{"compound": "copper scandium chloride CuScCl4", "space_group": "No. 10", "method": "DFT-r2SCAN", "remark": "doubtful", "harmonic mean of the directional hole effective masses [m_0]": 2.366}
{"compound": "Rb2Sb2Ni2O7", "space_group": "P-3m1", "method": "PBE+U", "volume [Å^3/atom]": 19.7}